surface reaction CH$_2$CH(O)CCH(ads) + O(ads) → CHCCH(CH)O(ads) + OH(ads) on Rh(100) / rev-vdW-DF2 (remark: this method missed its lab check) / transition-state energy relative to the separately adsorbed reactants 1.06 eV
reaction Ir(EtCp)(chd)* + O* → Ir(cyclo[C(CH2CH2)CHCHCHCH])(chd)* + OH* on Ir(100), chd: 1,3-cyclohexadiene / r2SCAN+rVV10//rev-vdW-DF2 (remark: the same calculation in rev-vdW-DF2 missed its lab check; an adsorbed state has a lower form, perhaps behind a barrier) / transition-state energy relative to the separately adsorbed reactants 1.00 eV
the reaction Al(N(CH3)2)2* + ZrBr4* → Al(N(CH3)2)2Br* + ZrBr3* on Al-terminated D023-ZrAl3(110) / RPBE//rev-vdW-DF2 / transition-state energy relative to the separately adsorbed reactants 0.67 eV
the reaction Ni(tmeda)Cl* + Al(CH3)2Cl2* → Ni(tmeda)(CH3)Cl* + Al(CH3)Cl2* on Al-terminated NiAl(100), tmeda: tetramethylethylenediamine / RPBE//rev-vdW-DF2 / transition-state energy relative to the separately adsorbed reactants 2.20 eV
step HCl* + O* → OH* + Cl* on Ru(0001) with a preadsorbed O coverage of 9.8 nm⁻², cell cross-section 1.02 nm^2 / rev-vdW-DF2 (remark: this method missed its lab check on clean surfaces' barriers) / transition-state energy relative to the separately adsorbed reactants 0.09 eV / reverse barrier height, E$_b$,rev, from products at infinite separation on the surface 0.78 eV
surface reaction NH$_3$* + I* → NH$_2$* + HI* on the Al-terminated Ni$_2$Al$_3$(10$\bar{1}$1) surface / r2SCAN+rVV10//rev-vdW-DF2 (remark: the same calculation in rev-vdW-DF2 missed its lab check; the path's real top is probably higher; only an estimate, as no saddle converged) / transition-state energy relative to the separately adsorbed reactants 2.16 eV
Al(CH3)2* + RuCl2(CO)3* -> Al(CH3)2Cl* + RuCl(CO)3* on Al/Ru-terminated RuAl (110) / rev-vdW-DF2 (remark: this method missed its lab check; the saddle is only one stage's, and another may be higher; the barrier may be too low, as DFT didn't follow the whole path; the barrier may be far too high, as the path may not begin at the reactant's lowest pose; DFT didn't follow the whole path) / transition-state energy relative to the separately adsorbed reactants 2.42 eV
MoF$_6$* + SiH$_3$* → MoF$_5$* + SiH$_3$F* over the Mo/Si-terminated (110) surface of the tetragonal polymorph of MoSi$_2$ / r2SCAN+rVV10//rev-vdW-DF2 (remark: the same calculation in rev-vdW-DF2 missed its lab check; only an estimate, as no saddle converged) / transition-state energy relative to the separately adsorbed reactants 0.39 eV
reaction Ti(CH3)2Cp2* + H* → Ti(CH3)2(Cp)* + CpH* on Si-terminated C49-TiSi2(021) (axes a < c < b) / RPBE//rev-vdW-DF2 (remark: the saddle is only one stage's, and another may be higher; the barrier may be far too high, as the path may not begin at the reactant's lowest pose; DFT didn't follow the whole path) / transition-state energy relative to the separately adsorbed reactants 2.38 eV
surface reaction NH$_3$(ads) + Cl(ads) → NH$_2$(ads) + HCl(ads) on Mo(321) bearing 7.2 preadsorbed Cl per nm², cell cross-section 1.11 nm^2 / r2SCAN+rVV10//rev-vdW-DF2 (remark: the same calculation in rev-vdW-DF2 missed its lab check on clean surfaces' barriers; the barrier may be too high, as the path starts above the reactants' lowest state; the layer rearranges into a higher form than its reference, and a lower one may exist) / transition-state energy relative to the separately adsorbed reactants 2.06 eV / reverse barrier height, E$_b$,rev, from products at infinite separation on the surface 0.60 eV
reaction TaHCp2(NH)* + H* → TaCp2(NH)* + H2* on N-terminated ε-TaN(10-11) / RPBE//rev-vdW-DF2 (remark: the barrier may be far too high, as the path may not begin at the reactant's lowest pose; the path's real top is probably higher; probably too high; only an estimate, as no saddle converged; a reactant or product has no intact minimum) / transition-state energy relative to the separately adsorbed reactants 1.42 eV
Al(N(CH$_3$)$_2$)3(ads) + CuI(ads) → Al(N(CH$_3$)$_2$)3I(ads) + Cu(ads) on η2-CuAl(001) with mixed Al/Cu termination, axes b < c < a / RPBE//rev-vdW-DF2 (remark: the barrier may be too low, as DFT didn't follow the whole path) / transition-state energy relative to the separately adsorbed reactants 1.35 eV
the reaction Si2H6* + Cl* → SiH3SiH2* + HCl* on Ni/Si-terminated NiSi(111) precovered with 6.9 Cl per nm², 1.16 nm² cell / r2SCAN+rVV10//rev-vdW-DF2 (remark: the same calculation in rev-vdW-DF2 missed its lab check on clean surfaces' barriers; the layer rearranges into a higher form than its reference, and a lower one may exist; the surface itself rearranges) / transition-state energy relative to the separately adsorbed reactants 1.10 eV
surface reaction CH$_3$C(CH$_2$)(CH$_3$)NH$_2$(ads) + O(ads) → CH$_3$C(CH)(CH$_3$)NH$_2$(ads) + OH(ads) on W(110) / optB88-vdW//rev-vdW-DF2 (remark: the same calculation in rev-vdW-DF2 missed its lab check) / transition-state energy relative to the separately adsorbed reactants 1.38 eV
step AlH(CH$_3$)$_2$I* + Cu* -> AlH(CH$_3$)I* + Cu(CH$_3$)* over Al/Cu-terminated θ CuAl$_2$(101) / rev-vdW-DF2 (remark: this method missed its lab check; a bond is so stretched that an adsorbate may be little more than its pieces; the barrier may be far too high, as the path may not begin at the reactant's lowest pose; only an estimate, as no saddle converged; further bonds break past the saddle) / transition-state energy relative to the separately adsorbed reactants 0.99 eV
cyclo[C(CO)CHCHCHCH]* + O* → cyclo[C(CO)CCHCHCH]* + OH* on Pt(111) / optB88-vdW//rev-vdW-DF2 (remark: the same calculation in rev-vdW-DF2 missed its lab check) / transition-state energy relative to the separately adsorbed reactants 1.51 eV
the reaction Si3H8* + Cl* → SiH3SiH2SiH2* + HCl* on Si-terminated IrSi(011) (axes b < a < c) precovered with 7.6 Cl per nm², 1.57 nm² cell / RPBE//rev-vdW-DF2 (remark: the layer rearranges into a higher form than its reference, and a lower one may exist) / transition-state energy relative to the separately adsorbed reactants 2.55 eV
the reaction TiCl4* + H* → TiCl3* + HCl* on Al-terminated γ-TiAl(110) precovered with 8.8 H per nm², 1.37 nm² cell / RPBE//rev-vdW-DF2 (remark: the barrier may be too high, as the path starts above the reactants' lowest state; the layer rearranges into a higher form than its reference, and a lower one may exist; only an estimate, as no saddle converged) / transition-state energy relative to the separately adsorbed reactants 2.53 eV / transition-state destabilization relative to the clean surface, both energies referenced to the gas (positive = less stable) 0.54 eV
the reaction Co(tmeda)(CH3)Cl* + H* → Co(tmeda)Cl* + CH4* on Al/Co-terminated CoAl(110), tmeda: tetramethylethylenediamine / RPBE//rev-vdW-DF2 (remark: the path's real top is probably higher; only an estimate, as no saddle converged; further bonds break past the saddle) / transition-state energy relative to the separately adsorbed reactants 0.99 eV